{"formula": "amorphous mixed oxide of indium, gallium and zinc in the atomic proportions 3:2:1", "case": "O atom (bonded to 2 Ga; to 1 In and 2 Ga without the defect; 3.69 Å from the defect) at interstitial H (charge -1; as a hydroxyl; nearest metals Ga at 2.3 Å, In at 2.5 Å, Ga at 2.5 Å, In at 2.6 Å and In at 2.9 Å)", "xc": "r2SCAN meta-GGA", "remark": "such values missed their lab check; a learned potential made the glass; metals trap two of the electrons, and in HSE06 such forms are almost never as stable as charge +1; includes a lasting rearrangement of the glass", "oxygen-17 quadrupolar coupling C_Q [MHz]": -4.75, "EFG asymmetry parameter η": 0.56}
{"formula": "clean (111) surface of Cu2O", "case": "O atom (bonded to C; one of 5 alike) of intact adsorbed Mo(CO)6, coverage 0.81 per nm²", "xc": "r²SCAN ΔSCF on r²SCAN+rVV10 geometries", "remark": "its lab check passed, but had no case like this; another termination may be more stable; the surface is metastable, as it has a lower form; partly dissociated, with a bond stretched by over 18%; includes a rearrangement of the slab; a bond of the surface opens; less sure, as electrons probably drifted into a level that the hole pulls down", "binding energy Eb of the oxygen 1s level with respect to the vacuum level of the surface without adsorbates (calibrated to one measured line) [eV]": 538.35, "O 1s core-level shift with respect to the substrate line [eV]": 2.62, "final-state contribution to the O 1s core-level shift relative to the substrate peak [eV]": 1.04}
{"formula": "cubic C", "sg": "Fd-3m", "case": "substitutional Re atom (ReC), charge +1, spin 1, about Td symmetry", "xc": "r²SCAN on HSE06 geometries", "sum of C atomic spin populations [electrons]": 0.58, "sum of Re atomic spin populations [electrons]": 1.42}
{"formula": "hydroxylated m-HfO2(-111) slab with 2.3 singly coordinated and 2.3 bridge-bonded OH groups per nm² of surface", "case": "C atom (in C2H6Al; bonded to 3 H and Al, and to Hf of the surface) of the adsorbed product of the step O-H* + AlMe3 → O-AlMe2* + CH4, coverage 0.76 per nm²", "xc": "r²SCAN ΔSCF on r²SCAN+rVV10 geometries", "remark": "its lab check passed, but had no case like this; the product may have lower forms", "binding energy Eb of the carbon 1s level with respect to the vacuum level of the surface without adsorbates (calibrated to one measured line) [eV]": 288.67}
{"formula": "bare (0001)-oriented Ru", "case": "band of the torsion of CH3 bonded to three Ru (one mode per cell) at the reacting site after the step AlMe2(OiPr) → AlMe(OiPr)* + Me*, 1.0 nm² cell", "xc": "r²SCAN+rVV10", "remark": "not checked against measurements; the product may have lower forms", "surface-normal component of the infrared intensity per cell [km/mol]": 0.0}
{"formula": "the reaction cyclo[CCHCH2CHCCHCH2CH]* + O* → cyclo[CCCH2CHCCHCH2CH]* + OH* on Pt(111)", "xc": "RPBE//rev-vdW-DF2", "activation energy Ea (reference: reactants adsorbed separately) [eV]": 1.51}
{"formula": "combined attack of HF and H3O⁺ on a Ti(OH)3-OTi(OH)3 cluster representing TiO2 with Ti–O bond rupture in aqueous medium", "case": "3 further explicit waters, etchant at 1 mol/L, its parts already together, a path on which the metal first binds the new group", "xc": "r²SCAN-D4/SMD//B3LYP-D4", "remark": "this method missed its lab check; includes the metal's uptake of water; the metal may hold too few waters; forms with a further bridge, which can be much lower, were left out", "relative Gibbs energy of the pre-reactive complex (25 °C, separated reactants as zero) [kJ mol⁻¹]": -36.4, "relative Gibbs energy of TS1 (Ti-F bond forming and H transfer, 25 °C, separated reactants taken as zero) [kJ mol⁻¹]": -31.4, "ΔG(separated reactants → intermediate) at 25 °C, with the bond still intact and a new ligand other than water on the metal [kJ mol⁻¹]": -77.8, "ΔG(separated reactants → product complex) at 25 °C [kJ mol⁻¹]": -42.9}
{"formula": "an O vacancy near the interface of amorphous La2O3 on amorphous HfO2", "case": "4.9 Å into the amorphous La2O3 from interface 1, at a site bonded to 4 La", "xc": "r2SCAN meta-GGA", "remark": "one site in one model; a lower electronic state wasn't relaxed; not converged with the cell's size; the same calculation in HSE06 missed its lab check", "U_eff = E(q+1) + E(q−1) − 2E(q) at q = 0 [eV]": 0.48}
{"formula": "polar orthorhombic (Pca21) Hf0.25Zr0.75O2 with Gd on 6.25% of the cation sites and compensating vacancies on 1.56% of the O sites", "case": "stress-free, one quasi-random Zr23Hf7Gd2O63 cell, single domain, axis 1 the long one and 3 along the polarization as counted from fluorite", "xc": "DFT-LDA", "remark": "not checked against measurements", "elastic constant C11 [GPa]": 385, "elastic constant C22 [GPa]": 379, "elastic constant C33 [GPa]": 367, "elastic constant C23 [GPa]": 130, "elastic constant C13 [GPa]": 130, "elastic constant C12 [GPa]": 162}
{"formula": "third transition state, NH2O⁻(aq) cleavage of Si-Si in SiH2(OH)-SiH3 (cluster model of Si)", "case": "3 further explicit waters, etchant at 1 mol/L, associative path; at this point: H transfer", "xc": "B3LYP-D4/C-PCM", "length of the Si–Si bond to the leaving group [Å]": 4.099, "modulus of the imaginary frequency ωi [1/cm]": 991}
{"formula": "InGaZnO4", "sg": "P2/m", "case": "Li on Zn's site next to Mg on Zn's site, Ga and Zn ordered in rows, charge +1, spin 1, about Cs symmetry, nucleus: Ga with 5 O at 1.87 to 2.12 Å, 1.92 Å from the atom with the most spin, mean of 2 alike", "xc": "PBEsol on HSE06 geometries", "⁶⁹Ga quadrupole coupling constant [MHz]": 6.08, "atomic spin population (Voronoi partitioning) [electrons]": -0.007}
{"formula": "a-Al2O3 between two TaN(001) contacts (4.8 extra O/nm²)", "case": "N atom (bonded to 6 Ta at 2.18 to 2.29 Å; 3.2 Å from the defect's centre; 4.4 Å into the electrode from the electrode's outer plane) at an N vacancy (4.4 Å into the electrode from the electrode's outer plane) in a stack", "xc": "r2SCAN meta-GGA", "remark": "one small model of the interface; the stack has a lower, rebuilt form", "q_Bader(N) in the ground state [e]": -1.83}
{"formula": "initially bare rutile GeO2(110), after replacing 0.9 O per nm² by S", "case": "reaction O(surface) + 1/2 S2(g) → S(surface) + 1/2 O2(g), 1.07 nm² cell", "xc": "rev-vdW-DF2//r²SCAN+rVV10", "remark": "not checked against measurements; sensitive to the slab's thickness", "mean energy of reaction for building up this coverage from zero [eV]": 1.61}
{"formula": "w-AlN", "case": "Si atom occupying an Al lattice site adjacent to an Al vacancy (SiAl–VAl), charge +1, C1 symmetry", "xc": "r2SCAN meta-GGA", "remark": "the ground state's spin is unsure", "defect bond length d_Si-N (shortest) [Å]": 1.716, "total spin magnetic moment [Bohr magnetons]": 3}
{"formula": "α-cristobalite SiO2(101) with 4.9 single silanols per nm²", "case": "reaction Ge-O-H* + GaMe3 → Ge-O-GaMe2* + CH4 (next cycle's ligand exchange; following O-H* + GeCl4 → O-GeCl3* + HCl and then O-GeCl3* + H2O → O-GeCl2(OH)* + HCl and then O-GeCl2(OH)* + H2O → O-GeCl(OH)2* + HCl and then O-GeCl(OH)2* + H2O → O-Ge(OH)3* + HCl; the grafted Ge is bonded to one O of the surface), 1.63 nm² cell", "xc": "transition-state theory on HSE06-D3(BJ)//r²SCAN+rVV10", "remark": "r2SCAN+rVV10 missed its lab check on barriers", "log_10 k(300 °C) for barrier crossing by the adsorbed reactant (k in s⁻¹)": 6.6, "log_10 k(400 °C) for barrier crossing by the adsorbed reactant (k in s⁻¹)": 7.5}
{"formula": "Rh(MeCp)(chd) adsorbed on Rh(211) precovered with 7.9 NH per nm²", "case": "1.78 nm² cell, chd: 1,3-cyclohexadiene", "xc": "optB88-vdW//rev-vdW-DF2", "remark": "the same calculation in rev-vdW-DF2 missed its lab check on clean surfaces; an adsorbate's ring lies on the surface, and has nearly left its metal; it binds differently on the clean surface", "adsorption energy relative to that on the clean surface (positive = destabilized) [eV]": 1.85}
{"formula": "5-layer stack of BN in Ab Bc Ca Ab Ca stacking", "case": "sites lettered from the bottom, anions in capitals", "xc": "rev-vdW-DF2", "remark": "not checked against measurements; this method probably binds layers somewhat too strongly", "interlayer binding energy per interface [meV Å⁻²]": 21.30}
{"formula": "CH2CHCH2O + O → CH2CHCHO + OH reaction with all species adsorbed on Ni(111)", "xc": "harmonic transition-state theory on optB88-vdW//rev-vdW-DF2", "remark": "the same calculation in rev-vdW-DF2 missed its lab check on barriers", "log10 of the forward rate constant in s⁻¹ at 200 °C, per site at unit coverages": 1.3, "log10 of the forward rate constant in s⁻¹ at 300 °C, per site at unit coverages": 3.4, "log10 of the forward rate constant in s⁻¹ at 400 °C, per site at unit coverages": 4.8, "log10 of the reverse rate constant in s⁻¹ at 300 °C, per site at unit coverages": 0.7}
{"formula": "the gas-phase dissociative electron attachment e⁻ + SiMe3(CF3) → SiMe2(CF3) + CH3⁻", "xc": "CCSD(T)//ωB97X-D3(BJ)", "remark": "not checked against measurements", "thermochemical threshold Eth(0 K) [eV]": 3.96}
{"formula": "amorphous Ga-Zn oxide (Ga:Zn = 1:5)", "case": "O atom (bonded to 1 Ga and 2 Zn; 2.86 Å from the defect) at an O vacancy holding two H (charge +2; as one H on metal and a hydroxyl; the missing O was bonded to 4 Zn; nearest metals Zn at 1.9 Å, Zn at 1.9 Å, Zn at 2.3 Å, Zn at 2.9 Å and Zn at 3.1 Å)", "xc": "LAK on r²SCAN geometries", "remark": "such values missed their lab check; a learned potential made the glass", "oxygen-17 quadrupolar coupling C_Q [MHz]": 3.43}
{"formula": "GaMe3 adsorbed on bare Ge(111), with adatoms and rest atoms (2×2)", "case": "coverage 0.60 per nm², reacted: split into GaC2H6 (on Ge) and CH3 (on Ge), 1 Ga-C bond opened", "xc": "ωB97M-V//r²SCAN+rVV10", "remark": "the same calculation in r2SCAN+rVV10 missed its lab check; other products may be lower", "adsorption energy with surface reaction, referenced to the gas-phase molecule (exothermic negative) [eV]": -2.03}
{"formula": "amorphous In-Ga-Zn oxide (In:Ga:Zn = 2:1:2)", "case": "O atom (bonded to 4 Zn; 3.50 Å from the defect) at an O vacancy holding one H (charge +1; as H on metal; the missing O was bonded to 1 Ga and 3 Zn; nearest metals Zn at 2.0 Å, Zn at 2.2 Å, Ga at 2.3 Å, Zn at 2.7 Å and Zn at 3.3 Å)", "xc": "LAK on r²SCAN geometries", "remark": "such values missed their lab check; a learned potential made the glass", "oxygen-17 quadrupolar coupling C_Q [MHz]": -2.09}
{"formula": "Cu(100) (clean surface)", "case": "ordered monolayer of the alcohol C12H26O (R-OH → RO* + ½ H2, R = dodecyl), 5.26 molecules per nm², 2 per cell", "xc": "rev-vdW-DF2", "remark": "not checked against measurements", "monolayer formation energy per molecule from the uncoated substrate and the vapor (negative values favorable) [eV]": -1.36, "energy change per unit area on reaction of the gas with the uncoated surface (negative if energy is released) [eV/nm²]": -7.2, "φ (uncoated substrate) [eV]": 4.82}
{"formula": "vapor-phase conversion of Pt(CH3)2(CO)2 and OH into Pt(CH2)(CH3)(CO)2 and H2O by an abstraction mechanism", "xc": "CCSD(T)//ωB97X-D3(BJ)", "remark": "the same calculation in ωB97M-V missed its lab check on activation energies; its basis overbinds saddles with such heavy atoms, so the barrier is probably too low", "activation enthalpy at 298 K relative to the separated reactants on the doublet surface [kJ mol⁻¹]": 0.0}
{"formula": "the gas-phase reaction MoOF4 + Si(OCH3)(OSiH3)3 → Mo(OSi(OSiH3)3)(CH3O)F4", "case": "second reactant: a molecular model of a methoxy group; surface modeled: silica", "xc": "ωB97X-V", "Si–O distance in the product (broken bond) [Å]": 4.06, "Mayer bond order of the broken Si-O bond in the product": 0.00}
{"formula": "interstitial Si in amorphous Ir45Ta55", "case": "relaxed from the largest voids, mean over sites", "xc": "r2SCAN meta-GGA", "remark": "a learned potential made the glass", "q_Bader(Si) at the energy minimum [e]": 0.13, "Si Bader volume at the local minimum [Å³]": 12.4, "magnetic moment on Si at its relaxed site [Bohr magnetons]": 0, "relaxed NN distance around Si [Å]": 2.37}
{"formula": "α-GaN", "case": "Mg atom occupying a Ga lattice site adjacent to a N vacancy (MgGa–VN), net spin 1 μB at charge +1 and 0 μB at charge 0", "xc": "HSE06 hybrid DFT", "remark": "one charge is never the lowest (negative U); such barriers missed their lab check, and real ones can be far lower", "classical electron-capture energy barrier from the crossing of the configuration-coordinate curves, initial charge +1 [eV]": 0.58, "ΔEb for e⁻ capture (Marcus), initial charge state +1 [eV]": 0.64, "classical hole-capture energy barrier from the crossing of the configuration-coordinate curves, initial charge 0 [eV]": 0.00, "Marcus-theory energy barrier to hole capture, initial charge 0 [eV]": 0.00}
{"formula": "one Y atom on free-standing monolayer 1H-MoS2 with Nb in place of one Mo", "xc": "RPBE on r²SCAN+rVV10 geometries", "remark": "not checked against measurements; assumes that the spin changes freely", "energy barrier for passing through the monolayer from the landing site [eV]": 6.03}
{"formula": "Ta3N5", "sg": "Cmcm", "case": "Ag on Ta's site, on the 8f site with 6 N neighbours at a mean 2.09 Å, with the pure elements as reservoirs", "xc": "HSE06 hybrid DFT", "remark": "a hybrid suits this metal reservoir poorly; not checked against measurements", "midgap formation energy [eV]": 8.53, "most stable charge state with the Fermi level at midgap [e]": 2, "E_form at the VBM (q = +4) [eV]": 5.96, "E_form at the VBM (q = +2) [eV]": 6.26, "E_form at the VBM (q = -3) [eV]": 13.55, "E_form at the VBM (q = -4) [eV]": 15.25}
{"formula": "ZnTe:As (F-43m, [As] = 1.1×10²¹ cm⁻³, 6.25% of the Te sublattice)", "case": "periodic array of neutral dopants, at the undoped r2SCAN+rVV10 lattice, no spin-orbit coupling", "xc": "TASK on r²SCAN geometries", "remark": "not checked against measurements", "εv − εF [eV]": 0.235, "EC − EF [eV]": 2.762}
{"formula": "second intermediate in the aqueous cleavage of the Ge-O bond of Ge(OH)3-OSiH3 (a cluster model of SiGe's oxide) by acid hydrolysis with H3O⁺", "case": "6 further explicit waters, etchant at 1 mol/L, associative path; at this point: adduct", "xc": "ωB97M-V/SMD//B3LYP-D4", "Ge–O(leaving group) Wiberg bond index": 0.40, "net atomic charge of the germanium centre from intrinsic atomic orbitals [e]": 1.75, "IAO charge on the leaving O [e]": -0.84}
{"formula": "tetragonal O3PbTi", "sg": "P4mm", "case": "interstitial Ar atom (Ar_i)", "xc": "DD-RSH-CAM", "remark": "the guest may have taken a host atom's site; this charge state isn't settled", "shortest Ar–Ti bond length, q = +4 [Å]": 2.53, "shortest Ar–Ti bond length, q = +3 [Å]": 2.54, "shortest Ar–O bond length, q = +2 [Å]": 2.54, "shortest Ar–O bond length, q = 0 [Å]": 2.49}